{"formula": "Cd₄Ba₄P₄Br₃Cl", "sg": "No. 160", "xc": "r2SCAN+D3(BJ)", "remark": "doubtful: it includes the strain energy of another functional's geometry", "energy of mixing ΔE_mix (reference states: BaCdPCl and BaCdPBr, both in space group R3m) [meV atom⁻¹]": 0.965}